{"compound": "hydroxylated α-Al2O3(0001) surface with 15.3 bridging OH groups per nm²", "system": "Al atom (bonded to C, and to 2 O of the surface) of intact adsorbed AlMe, adsorption density 0.73 nm⁻²", "method": "PBEsol ΔSCF on r2SCAN+rVV10 geometries", "remark": "its lab check passed, but had no case like this; its calibration, in a metal, may not carry over; at best metastable, as a reacted form is lower; a bond of the surface opens", "aluminum 2p3/2 ionisation energy referred to the adsorbate-free surface's vacuum level after calibration against a single measured line [eV]": 76.12}
{"compound": "clean (110) surface of RuAl", "system": "surface Al atom (bonded to 6 Ru and 4 Al, and to Pt of the adsorbate; 0.2 Å below the adsorbate-free surface's top heavy atom; one of 2 alike) beside intact adsorbed Pt(MeCp)Me3, adsorption density 1.00 nm⁻²", "method": "PBEsol ΔSCF on r2SCAN+rVV10 geometries", "remark": "its lab check passed, but had no case like this; partly dissociated, with a bond stretched by over 18%; its calibration, in a metal, may not carry over; at best metastable, as a reacted form is lower", "Al 2p3/2 core-level binding energy (CLBE, Fermi-level reference, aligned to one measured peak) [eV]": 71.85}